First-principles data

CaCu2GaSi (space group I4mm)
functional: r2SCAN meta-GGA
ρλ along the c-axis: 9.526 10⁻¹⁶ Ω m²

Pt2CuAl3 (space group P-3m1)
functional: r2SCAN meta-GGA
ρλ along the c-axis: 22.74 10⁻¹⁶ Ω m²

SrAg3Ga2 (space group No. 191)
functional: r2SCAN meta-GGA
ρλ along the c-axis: 10.89 10⁻¹⁶ Ω m²

SrCuSi (space group No. 129)
functional: r2SCAN meta-GGA
ρλ along the c-axis: 123.7 10⁻¹⁶ Ω m²

Ge5C (space group No. 119)
functional: DFT (PBEsol)
ρλ along the c-axis: 85.26 10⁻¹⁶ Ω m²

BaCu3B2 (space group P6/mmm)
functional: r2SCAN meta-GGA
ρλ along the c-axis: 12.34 10⁻¹⁶ Ω m²

Zn4Si (space group No. 87), keeping the Al4Si lattice
functional: r2SCAN meta-GGA
ρλ along the c-axis: 7.555 10⁻¹⁶ Ω m²

HfNi2Si2 (space group No. 139)
functional: DFT (PBEsol)
ρλ along the c-axis: 7.107 10⁻¹⁶ Ω m²

Ir2Si3 (space group No. 164), keeping the Co2Si3 lattice
functional: DFT (PBEsol)
ρλ along the c-axis: 18.97 10⁻¹⁶ Ω m²

ordered Ti0.2Hf0.8 (space group No. 166), keeping the TiTa4 lattice
functional: DFT (PBEsol)
ρλ along the c-axis: 6.013 10⁻¹⁶ Ω m²

Ag3AuSn2 (space group P-3m1), on the lattice of Pd3AuSn2
functional: r2SCAN meta-GGA
ρλ along the c-axis: 9.466 10⁻¹⁶ Ω m²

Sr2ZnCuAs2 (space group No. 187)
functional: r2SCAN meta-GGA
ρλ along the c-axis: 389.5 10⁻¹⁶ Ω m²

LaNiZn (space group No. 129), keeping the LaNiAl lattice
functional: DFT (PBEsol)
ρλ along the c-axis: 8.172 10⁻¹⁶ Ω m²

Ba3In2Zn (space group No. 123), keeping the Ba3Mg2Zn lattice
functional: r2SCAN meta-GGA
ρλ along the c-axis: 21.21 10⁻¹⁶ Ω m²

W2Cu3Zn (space group P4/mmm), on the lattice of W2Ir3Zn
functional: DFT (PBEsol)
ρλ along the c-axis: 22.92 10⁻¹⁶ Ω m²

Pt3Pd2Cu (space group No. 164)
functional: r2SCAN meta-GGA
ρλ along the c-axis: 8.783 10⁻¹⁶ Ω m²

TaWMo4 (space group No. 164)
functional: r2SCAN meta-GGA
ρλ along the c-axis: 7.789 10⁻¹⁶ Ω m²

Ti3C2N (space group I4/mmm), on the lattice of Zr3C2N
functional: r2SCAN meta-GGA
ρλ along the c-axis: 14.09 10⁻¹⁶ Ω m²

TaRhPt (space group P63/mmc)
functional: r2SCAN meta-GGA
ρλ along the c-axis: 26.22 10⁻¹⁶ Ω m²

SrZn2AgGa (space group No. 107)
functional: r2SCAN meta-GGA
ρλ along the c-axis: 15.76 10⁻¹⁶ Ω m²

MoPt3Cu2 (space group No. 123)
functional: r2SCAN meta-GGA
ρλ along the c-axis: 14.62 10⁻¹⁶ Ω m²

ZrTi2VGe2 (space group No. 99)
functional: r2SCAN meta-GGA
ρλ along the c-axis: 20.29 10⁻¹⁶ Ω m²

Ag2Zn3Al (space group No. 166)
functional: r2SCAN meta-GGA
ρλ along the c-axis: 10.21 10⁻¹⁶ Ω m²

RuNi3Si2 (space group No. 99)
functional: r2SCAN meta-GGA
ρλ along the c-axis: 18.60 10⁻¹⁶ Ω m²

Zr2Ru3In (space group P4/mmm), on the lattice of Ta2Ru3In
functional: DFT (PBEsol)
ρλ along the c-axis: 13.52 10⁻¹⁶ Ω m²

ScPt2Al3 (space group No. 191), keeping the YPt2Al3 lattice
functional: r2SCAN meta-GGA
ρλ along the c-axis: 14.13 10⁻¹⁶ Ω m²

HfInTe2 (space group No. 166)
functional: DFT (PBEsol)
ρλ along the c-axis: 32.58 10⁻¹⁶ Ω m²

Y4ZrCu (space group No. 123), keeping the Sc4ZrCu lattice
functional: r2SCAN meta-GGA
ρλ along the c-axis: 24.14 10⁻¹⁶ Ω m²

indium (space group No. 166)
functional: BEEF-vdW
ρλ along the c-axis: 6.859 10⁻¹⁶ Ω m²

ScPt2Zn (space group P4/mmm)
functional: DFT (PBEsol)
remark: doubtful
ρλ along the c-axis: 59.49 10⁻¹⁶ Ω m²

SrZnCuGe2 (space group I-4m2)
functional: r2SCAN meta-GGA
ρλ along the c-axis: 23.50 10⁻¹⁶ Ω m²

CuAuIn4 (space group No. 123)
functional: r2SCAN meta-GGA
ρλ along the c-axis: 11.28 10⁻¹⁶ Ω m²